First-principles data

## amorphous 5:1:3 indium-gallium-zinc oxide, no defects introduced
r2SCAN ΔSCF results
remark: such values missed their lab check; a learned potential made the glass
change in the mean binding-energy difference O 1s less In 3d (relative to crystalline In2O3, highest of 6 quenched samples): 0.10 eV
scatter (1σ) of the change in the mean binding-energy difference O 1s less In 3d (over 6 quenched samples): 0.05 eV
change in the mean binding-energy difference O 1s less Zn 2p (relative to crystalline ZnO, mean over 6 quenched samples): -0.47 eV
change in the mean binding-energy difference O 1s less Zn 2p (relative to crystalline ZnO, lowest of 6 quenched samples): -0.59 eV
change in the mean binding-energy difference O 1s less Zn 2p (relative to crystalline ZnO, highest of 6 quenched samples): -0.39 eV
scatter (1σ) of the change in the mean binding-energy difference O 1s less Zn 2p (over 6 quenched samples): 0.09 eV

## monoclinic ZrO2 in P21/c, Si on Zr's site next to a vacancy of O, charge -1, at a 3-fold site of O, C1 symmetry
r2SCAN results
mean distance from Si to 2 O neighbours (for the defect's Si): 1.705 Å
net spin moment: 1 μB

## Si0.5Ge0.5(100)(2×1) with one H at each end of every dimer, after taking up 0.8 × 10¹⁴ HCl/cm², recoil ejection of H from the surface, PKA: H with 1 H–Ge bond to the surface, depth from topmost atom: 0.41 Å, E_PKA = 3.327 eV, direction: outward normal, cell: 1.22 nm², temperature: 0 K, one trajectory
r2SCAN molecular dynamics results
magnetic moment within the H's atomic spheres (at 2.26 fs): 0.00 μB
magnetic moment within the H's atomic spheres (at 5.26 fs): 0.00 μB
magnetic moment within the H's atomic spheres (at 9.74 fs): 0.33 μB
magnetic moment within the H's atomic spheres (at 16.1 fs): 0.36 μB

## iron interstitial in amorphous HfO2, in charge state +3, E_F = (E_VBM + E_CBM)/2, averaged over the most favourable site per cell
PBEsol on r2SCAN geometries results
remark: not checked against measurements; a learned potential made the glass; the glass settled further in some cells
solution energy (against bulk Fe): 1.73 eV
solution energy (against a free Fe atom): -3.93 eV

## hydroxylated monoclinic HfO2(-111) with 2.3×10¹⁴ cm⁻² terminal and 2.3×10¹⁴ cm⁻² bridging OH groups, reaction O-H* + O-Ti(OiPr)3* → (O)2Ti(OiPr)2* + iPrOH (later ligand exchange; following O-H* + Ti(OiPr)4 → O-Ti(OiPr)3* + iPrOH; the grafted Ti is bonded to two O of the surface), surface supercell of 1.31 nm²
r2SCAN+rVV10 results
zero-point correction to the activation barrier: -0.08 eV
zero-point correction to the reaction energy (to the separated products): -0.04 eV

## substitutional S solute at the (221)[1-10] Σ9 symmetric tilt grain boundary of fcc Cu, 1 S/(0.39 nm² GB), tension ⊥ GB, T = 0 K, fixed lateral cell, 80-site bicrystal, min. width 5.1 Å, GB–GB distance 12 Å, ε vs. clean bicrystal length, tension > 0
PBEsol results
remark: not fully relaxed
normal stress (at 21% strain): 8.4 GPa

## a-Ta2O5 with OH coverage of 4.7 nm⁻², Mo atom (bonded to 2 O and 2 Cl, and to 2 O of the surface) of intact adsorbed MoO2Cl2, 0.79 nm⁻² coverage
r2SCAN ΔSCF on r2SCAN+rVV10 geometries results
remark: its lab check passed, but had no case like this; one small patch, and a learned potential made the glass; the surface is metastable, as it has a lower form; its calibration, in a metal, may not carry over; less sure, as electrons probably drifted into a level that the hole pulls down; functionals disagree widely; less sure for a transition metal in a compound
core-level Mo 3d5/2 binding energy (from the vacuum level of the adsorbate-free surface, calibrated to one measured line): 237.47 eV

## CF2 adsorption on SH- and H-covered Ge(100)-2×1, one SH and one H per dimer, all SH on the same side of the row, molecularly adsorbed at 0.78 per nm²
r2SCAN+rVV10 results
remark: not checked against measurements; at best metastable, as a reacted form is lower in r2SCAN+rVV10
adsorption energy (negative if bound): -0.26 eV